PBEsol + transition-state theory with r2SCAN vibrations predicts that Rh2Si (Pnma) (0.2 at.% excess Rh) (remark: the same calculation in r2SCAN missed its lab check on diffusion in compounds; a lower path may exist) has a -d ln D/d(1/kBT) at 300 °C, D being the net-transport (not tracer) diffusivity of Rh along b of 3.07 eV, a log₁₀(Db / cm² s⁻¹) for net Rh transport at 100 °C (non-tracer) of -42.1, a log₁₀(Db / cm² s⁻¹) for net Rh transport at 300 °C (non-tracer) of -27.6 and a log₁₀(Db / cm² s⁻¹) for net Rh transport at 400 °C (non-tracer) of -23.6.